First-principles data

r²SCAN run on Pmmn Cu3Al(100) with one adsorbed O atom per cell, 92 Å² surface cell, with the a axis shorter than b (remark: not checked against measurements) finished: k∥-conserving fraction of electron reflection = 0.67, interband reflection probability of electrons = 0.36
HSE06-D3//r2SCAN+rVV10 run on benzotriazole adsorbed on dried amorphous SiO2, with strained, exposed Si and 1.4 free OH per nm², molecular adsorption, coverage 0.69 nm⁻² (remark: the same calculation in r2SCAN+rVV10 missed its lab check; one small patch, and a learned potential made the glass; the surface is metastable, as it has a lower form) finished: adsorption energy (negative if bound) = -1.75 eV
PBEsol ΔSCF on r2SCAN+rVV10 geometries run on clean Co(0001), Ga atom (in C4H10Ga; bonded to 2 C, and to 3 Co of the surface) of reacted GaEt3 (split into C4H10Ga (on Co) and C2H5 (on Co)), 1.19 nm⁻² coverage (remark: not checked against measurements; other products may be lower) finished: core-level Ga 2p3/2 binding-energy shift (relative to Ga bonded to 3 C in gaseous GaEt3, after adding the adsorbate-free surface's work function) = -1.60 eV
ωB97M-V//PBE0-D3(BJ) run on gas-phase reaction Ta(NEtMe)5 → Ta(NHMe)(NEtMe)4 + C2H4 (remark: not checked against measurements) finished: one-step enthalpic barrier at 298 K = 266.4 kJ/mol, Gibbs activation energy of the one-step reaction at 298 K and 1 bar = 268 kJ/mol, Gibbs activation energy of the one-step reaction at 500 K and 1 bar = 269 kJ/mol, Gibbs activation energy of the one-step reaction at 700 K and 1 bar = 269 kJ/mol
r2SCAN+rVV10 run on Ge dangling bond back-bonded to three O atoms near the GeO2/Ge(001) interface, 3.7 Å into the amorphous GeO2 from interface 2, total charge 0, reaction: Ge• + HCl → Ge-Cl + H (remark: one path at one site in one model; the released atom ends up bonded, not free; an end point may not be fully relaxed; not checked against measurements) finished: E(separated products) − E(separated reactants) = 0.89 eV
HSE06 run on ZrO2 (P4_2/nmc), N_O defect (remark: the host's gap may be too narrow; not checked against measurements) finished: (2+/1+) charge transition level above the VBM = 2.30 eV, (2+/1+) charge transition level below the CBM = 3.44 eV, (1+/1−) charge transition level above the VBM = 2.47 eV, (1+/1−) charge transition level below the CBM = 3.27 eV
LAK on r2SCAN geometries run on Ge-substituted InAs (F-43m, As-site dopant fraction 6.25%, dopant concentration 1.1×10²¹ cm⁻³), periodically arranged neutral impurities, cell dimensions from r2SCAN+rVV10 for the undoped crystal, no spin-orbit interaction (remark: not checked against measurements) finished: shift caused by doping in the lowest of the levels split from the top of the valence band = -0.642 eV, spectral weight in the lowest-energy level arising from valence band edge splitting = 8 %, shift caused by doping in the second lowest of the levels split from the top of the valence band = 0.206 eV, SW of the 2nd-lowest VBM sublevel = 91 %
r2SCAN+rVV10 run on Si(111), with one H on each top Si atom, reaction Si-H* + SiMe3(NMe2) → Si-SiMe3* + HNMe2 (ligand exchange on a hydrogen-ended surface), surface supercell of 1.15 nm² (remark: not checked against measurements) finished: pre-reaction adsorption energy, negative when bound = -0.38 eV, net reaction energy including product desorption, from separated reactants to separated products = 0.18 eV, reaction energy to the adsorbed product state, referenced to the separated reactants, before desorption = -0.15 eV, desorption energy of the gaseous product = 0.33 eV